DFT (r2SCAN) run on Ta6Mo5Sn [Immm] finished: Im ε_inter at ħω = 3 eV = 22, Im ε_inter at ħω = 5 eV = 17
DFT (r2SCAN) run on SrPd2Ga3 [P6/mmm] finished: Im ε_inter at ħω = 0.5 eV = 74, Im ε_inter at ħω = 0.75 eV = 46, Im ε_inter at ħω = 1 eV = 25, Im ε_inter at ħω = 1.25 eV = 17, Im ε_inter at ħω = 1.5 eV = 12, Im ε_inter at ħω = 2 eV = 8.1
DFT (r2SCAN) run on Y2ScRh3 [P4/mmm] finished: Im ε_inter at ħω = 0.5 eV = 79, Im ε_inter at ħω = 0.75 eV = 43, Im ε_inter at ħω = 1 eV = 33, Im ε_inter at ħω = 1.25 eV = 20, Im ε_inter at ħω = 1.5 eV = 14, Im ε_inter at ħω = 2 eV = 9.3
DFT (r2SCAN) run on Y3Ru [Cmcm] finished: Im ε_inter at ħω = 0.5 eV = 57, Im ε_inter at ħω = 0.75 eV = 41, Im ε_inter at ħω = 1 eV = 40, Im ε_inter at ħω = 1.25 eV = 26, Im ε_inter at ħω = 1.5 eV = 22, Im ε_inter at ħω = 2 eV = 19
DFT (r2SCAN) run on MoRh4Pt4 [P1] finished: Im ε_inter at ħω = 0.5 eV = 230, Im ε_inter at ħω = 0.75 eV = 139, Im ε_inter at ħω = 1 eV = 94, Im ε_inter at ħω = 1.25 eV = 72, Im ε_inter at ħω = 1.5 eV = 59, Im ε_inter at ħω = 2 eV = 38
DFT (r2SCAN) run on CaPdSb [Pnma] finished: Im ε_inter at ħω = 3 eV = 11, Im ε_inter at ħω = 5 eV = 6.3
DFT (r2SCAN) run on Ru3Ir [Pmmn] finished: Im ε_inter at ħω = 3 eV = 31, Im ε_inter at ħω = 5 eV = 8.8
DFT (r2SCAN) run on CaIrGe2Si [I4mm] finished: Im ε_inter at ħω = 0.5 eV = 32, Im ε_inter at ħω = 0.75 eV = 44, Im ε_inter at ħω = 1 eV = 29, Im ε_inter at ħω = 1.25 eV = 37, Im ε_inter at ħω = 1.5 eV = 45, Im ε_inter at ħω = 2 eV = 16
DFT (r2SCAN) run on ZnInGa5 [P4/mmm] finished: Im ε_inter at ħω = 3 eV = 9.0, Im ε_inter at ħω = 5 eV = 1.5
DFT (r2SCAN) run on Ba2In7Sn [P-4m2] finished: Im ε_inter at ħω = 0.5 eV = 34, Im ε_inter at ħω = 0.75 eV = 33, Im ε_inter at ħω = 1 eV = 27, Im ε_inter at ħω = 1.25 eV = 29, Im ε_inter at ħω = 1.5 eV = 26, Im ε_inter at ħω = 2 eV = 24
DFT (r2SCAN) run on D03 Fe3Ga [Fm-3m] finished: Im ε_inter at ħω = 0.5 eV = 12, Im ε_inter at ħω = 0.75 eV = 12, Im ε_inter at ħω = 1 eV = 16, Im ε_inter at ħω = 1.25 eV = 15, Im ε_inter at ħω = 1.5 eV = 21, Im ε_inter at ħω = 2 eV = 19
DFT (r2SCAN) run on Sc4Ir3Pd [P4/mmm] finished: Im ε_inter at ħω = 0.5 eV = 80, Im ε_inter at ħω = 0.75 eV = 49, Im ε_inter at ħω = 1 eV = 43, Im ε_inter at ħω = 1.25 eV = 29, Im ε_inter at ħω = 1.5 eV = 21, Im ε_inter at ħω = 2 eV = 12
DFT (r2SCAN) run on CaRu4P12 [Im-3] finished: Im ε_inter at ħω = 0.5 eV = 23, Im ε_inter at ħω = 0.75 eV = 22, Im ε_inter at ħω = 1 eV = 15, Im ε_inter at ħω = 1.25 eV = 7.9, Im ε_inter at ħω = 1.5 eV = 7.3, Im ε_inter at ħω = 2 eV = 4.2
r2SCAN+rVV10 run on BiTiS2 [P3m1] finished: Im ε_inter at ħω = 3 eV = 8.8, Im ε_inter at ħω = 5 eV = 7.6
DFT (r2SCAN) run on Mg5Rh4In [P4/mmm] finished: Im ε_inter at ħω = 3 eV = 8.9, Im ε_inter at ħω = 5 eV = 5.4
DFT (r2SCAN) run on BaMg2Au [Cmcm] finished: Im ε_inter at ħω = 0.5 eV = 70, Im ε_inter at ħω = 0.75 eV = 44, Im ε_inter at ħω = 1 eV = 27, Im ε_inter at ħω = 1.25 eV = 19, Im ε_inter at ħω = 1.5 eV = 19, Im ε_inter at ħω = 2 eV = 13
DFT (r2SCAN) run on Rh4Zn5Ge [C2/m] finished: Im ε_inter at ħω = 0.5 eV = 47, Im ε_inter at ħω = 0.75 eV = 36, Im ε_inter at ħω = 1 eV = 26, Im ε_inter at ħω = 1.25 eV = 24, Im ε_inter at ħω = 1.5 eV = 21, Im ε_inter at ħω = 2 eV = 17
DFT (r2SCAN) run on YAuGa [Pnma] finished: Im ε_inter at ħω = 3 eV = 10, Im ε_inter at ħω = 5 eV = 8.8
DFT (r2SCAN) run on Nb2V3Ru [R-3m] finished: Im ε_inter at ħω = 3 eV = 22, Im ε_inter at ħω = 5 eV = 13
DFT (r2SCAN) run on Rh2SnAs [P2_1/m] finished: Im ε_inter at ħω = 3 eV = 13, Im ε_inter at ħω = 5 eV = 12
DFT (r2SCAN) run on Ca5PtAu4 [P4/mmm] finished: Im ε_inter at ħω = 3 eV = 5.2, Im ε_inter at ħω = 5 eV = 4.9
DFT (r2SCAN) run on La2C2Bi [C2/c] finished: Im ε_inter at ħω = 0.5 eV = 3.6, Im ε_inter at ħω = 0.75 eV = 9.8, Im ε_inter at ħω = 1 eV = 11, Im ε_inter at ħω = 1.25 eV = 7.2, Im ε_inter at ħω = 1.5 eV = 12, Im ε_inter at ħω = 2 eV = 9.9
DFT (r2SCAN) run on Y4Si7 [Pmm2] finished: Im ε_inter at ħω = 3 eV = 15, Im ε_inter at ħω = 5 eV = 9.0
DFT (r2SCAN) run on Sc4C2SbS [P-6m2] finished: Im ε_inter at ħω = 0.5 eV = 13, Im ε_inter at ħω = 0.75 eV = 17, Im ε_inter at ħω = 1 eV = 21, Im ε_inter at ħω = 1.25 eV = 9.5, Im ε_inter at ħω = 1.5 eV = 9.7, Im ε_inter at ħω = 2 eV = 9.9
DFT (r2SCAN) run on YSc3Pt4 [P4/mmm] finished: Im ε_inter at ħω = 0.5 eV = 14, Im ε_inter at ħω = 0.75 eV = 4.7, Im ε_inter at ħω = 1 eV = 5.4, Im ε_inter at ħω = 1.25 eV = 11, Im ε_inter at ħω = 1.5 eV = 9.6, Im ε_inter at ħω = 2 eV = 7.8
DFT (r2SCAN) run on Sc5ZrAu4 [P4/mmm] finished: Im ε_inter at ħω = 3 eV = 7.9, Im ε_inter at ħω = 5 eV = 6.5
DFT (r2SCAN) run on YbCuAl2 [R-3m] finished: Im ε_inter at ħω = 3 eV = 12, Im ε_inter at ħω = 5 eV = 6.4
DFT (r2SCAN) run on CaSc6Se8 [Fm-3m] finished: Im ε_inter at ħω = 3 eV = 7.3, Im ε_inter at ħω = 5 eV = 6.7
r2SCAN+rVV10 run on MgPtTe2 [Immm] finished: Im ε_inter at ħω = 0.5 eV = 0.00, Im ε_inter at ħω = 0.75 eV = 0.03, Im ε_inter at ħω = 1 eV = 0.07, Im ε_inter at ħω = 1.25 eV = 0.70, Im ε_inter at ħω = 1.5 eV = 2.7, Im ε_inter at ħω = 2 eV = 22
DFT (r2SCAN) run on BaAsTeO6 [P312] finished: Im ε_inter at ħω = 0.5 eV = 0.00, Im ε_inter at ħω = 0.75 eV = 0.00, Im ε_inter at ħω = 1 eV = 0.00, Im ε_inter at ħω = 1.25 eV = 0.00, Im ε_inter at ħω = 1.5 eV = 0.00, Im ε_inter at ħω = 2 eV = 0.00
r2SCAN+rVV10 run on SrCaAs2 [P-62m] finished: Im ε_inter at ħω = 3 eV = 6.7, Im ε_inter at ħω = 5 eV = 8.3
DFT (r2SCAN) run on YAu2ZnGa [I-4m2] finished: Im ε_inter at ħω = 3 eV = 12, Im ε_inter at ħω = 5 eV = 6.5